[r2SCAN+rVV10//rev-vdW-DF2] *SiClI2 → *SiClI + *I on the Co/Si-terminated CoSi(100) facet (remark: not checked against measurements; the slab's lower magnetic state isn't used): surface reaction energy ΔE, each adsorbate in its own cell = -0.17 eV
[HISS] monoclinic HfO2 (P21/c, #14), B_{i}, net spin 1 μB at charge -2 and 0 μB at charge -3, in a metastable form at charge -2 (remark: one charge is never the lowest (negative U)): mass-weighted structural difference ΔQ = (Σ mi ΔR_i²)^½ between charge states -2 and -3 = 2.75 amu^½ Å, largest atom displacement on changing charge state, -2/-3 = 0.22 Å
[RPBE//r2SCAN+rVV10] bare W(110) slab, reaction MoOCl4 → MoOCl3* + Cl*, 1.13 nm² cell (remark: not checked against measurements): energy change from isolated reactants to adsorbed products, surface annealed = -4.71 eV
[r2SCAN + T-matrix and Boltzmann transport] cubic diamond (C), Al_{C}, charge -1, no free-carrier scattering, 1e20 defects/cm³ (remark: this method missed its lab check on dopants that give free carriers): average phonon-defect relaxation rate 1/τ at 4 THz, mass mismatch only = 0.071 ns⁻¹, average phonon-defect relaxation rate 1/τ at 6 THz, mass mismatch only = 0.42 ns⁻¹, average phonon-defect relaxation rate 1/τ at 8 THz, mass mismatch only = 1.6 ns⁻¹, average phonon-defect relaxation rate 1/τ at 12 THz, mass mismatch only = 18 ns⁻¹, average phonon-defect relaxation rate 1/τ at 16 THz, mass mismatch only = 95 ns⁻¹, average phonon-defect relaxation rate 1/τ at 24 THz, mass mismatch only = 56 ns⁻¹
[PBEsol] pseudomorphic Cu film on Pd(111) (remark: the same calculation in r2SCAN+rVV10 missed its lab check on wetting): energy per atom to add ML 1, referenced to strain-free bulk metal (negative if wetting) = -0.02 eV, energy per atom to add ML 2, referenced to strain-free bulk metal = 0.05 eV, energy per atom to add ML 3, referenced to strain-free bulk metal = 0.12 eV, change in surface energy on adding the first monolayer, relative to the bulk metal = -0.04 J/m2, binding energy per atom of the first monolayer relative to free atoms (positive = bound) = 4.09 eV, energy per film atom to move the first monolayer from on top of the substrate to just below its top layer = -0.23 eV
[HSE06] monoclinic Ga2O3, Fe_{Ga}, charge +1, spin 2, on the Ga site with 6 O at a mean 2.00 Å, about C1 symmetry, nucleus: Fe with 6 O at 1.84 to 2.16 Å, part of the defect and with the most spin (remark: transition-metal guests' couplings missed their lab check; the ground state is unsure; the orbital term is left out, and may be large): ⁵⁷Fe hyperfine principal value of smallest magnitude = -9.81 MHz, principal component of the ⁵⁷Fe hyperfine tensor (second largest in magnitude) = -20.0 MHz, ⁵⁷Fe hyperfine A-tensor principal value (largest in magnitude) = -20.4 MHz, core-polarization contribution to the ⁵⁷Fe isotropic hyperfine coupling constant = -31.5 MHz
[PBEsol] Σ11 (110) twist grain boundary in bcc Mo (remark: the same calculation in r2SCAN missed its lab check): grain boundary energy = 1.064 J/m2
[rev-vdW-DF2 with HSE06 band edges] YAG (Al5O12Y3), B_{i}, with the pure elements as reservoirs (remark: a lower state may be missing; an unsure finite-size correction; not checked against measurements): defect formation energy with EF halfway between the VBM and CBM = 1.42 eV, defect charge state q (EF at midgap) = 3 e
[ωB97M-V/SMD//B3LYP-D4 with 12 explicit outer waters] NH3 binding to [Sr(H2O)9]²⁺ in water (giving [Sr(NH3)(H2O)8]²⁺ + H2O) (remark: this method missed its lab check; the method's mean absolute error on like measurements is 1.8 log units): log10 of the association constant at 25 °C = 0.9, ΔG°_rxn(25 °C) = -5.3 kJ mol⁻¹
[r2SCAN] a-InGaZnO4, Zn atom (bonded to 4 O; 3.39 Å from the defect) at an O vacancy (charge 0; the missing O was bonded to 2 Ga and 1 Zn; nearest metals Ga at 1.3 Å, Zn at 1.9 Å, Ga at 2.5 Å, Ga at 3.1 Å and Zn at 3.4 Å) (remark: not checked against measurements; a learned potential made the glass; with the core hole its sign may differ): Zn 1s binding energy shift in the initial-state approximation, relative to the Zn mean in the pristine film = 0.00 eV, initial-state Zn 1s core-level binding energy shift relative to the same atom in the defect-free structure = 0.00 eV
[PBEsol on HSE06 geometries] quartz (O2Si) (P3221, #154), C_{O}-P_{Si} associate, charge +1, spin 1, about C1 symmetry, nucleus: O with 1 P at 1.53 Å and 1 Si at 1.68 Å, 2.66 Å from the atom with the most spin: isotropic hyperfine parameter a for ¹⁷O = -7.82 MHz, electron–nuclear dipolar coupling constant T for ¹⁷O (A∥ = A_iso + 2T) = -4.57 MHz, e²qQ/h for ¹⁷O = -6.75 MHz, integrated spin magnetization in the atom's Voronoi volume = 0.063 electrons
[HSE06//r2SCAN+rVV10] HCl-adsorbed Si(100) (θ = 5.1 HCl/nm², clean starting surface: p(2×2), buckled dimers), 1.18 nm² cell (remark: a rebuilt layer, which a real surface needn't reach; r2SCAN+rVV10 missed its lab check on level shifts): shift of the vacuum level from the unmodified surface, relative to the potential deep in the slab = 0.54 eV
[LDA] rutile TiO2 with 2 Ti replaced by Sc and 1 oxygen vacancy in a supercell of 8 formula units, lowest arrangement found, (110) film clamped to the lattice of MoO2, space group Cm (remark: not checked against measurements; for one orientation of the dopants): energy cost of straining the stress-free cell = 279.2 meV per formula unit, mean biaxial stress (negative if compressive) = -3.1 GPa, in-plane misfit strain from the basal lattice constant (tensile positive) = 4.75 %, in-plane strain ε∥ applied via c (> 0 for tension) = -8.77 %
[r2SCAN+rVV10] lanthanum and hydrogen co-doped monoclinic ZrO2 (P21/c) with cation-site and anion-site dopant fractions of 6.25% and 3.12% respectively, stress-free, one quasi-random Zr30La2O62H2 cell: β = 98.5 deg, V/N_cation = 35.54 Å^3
[PBE0-D3(BJ)//ωB97X-D3(BJ)] the gas-phase dissociative ionization e⁻ + ZrCl3(dmp) → ZrCl3⁺ + dmp + 2 e⁻, dmp: 3-dimethylaminopropyl (remark: not checked against measurements): Eth (thermochemical, 0 K) = 11.46 eV
[a collision-limit estimate on r2SCAN-D4//PBE0-D3(BJ)] gas-phase reaction ReCl3 → ReCl2 + Cl (remark: not checked against measurements; a ground state's spin is unsure): upper-limit estimate of log10(k∞ / s⁻¹) at T = 200 °C = -21.3, upper-limit estimate of log10(k∞ / s⁻¹) at T = 300 °C = -14.9, upper-limit estimate of log10(k∞ / s⁻¹) at T = 400 °C = -10.4